Simulation summary

Al₂GeTe [I4̄2d] | SCAN | hole effective mass mh* harmonically averaged over directions 0.218 m0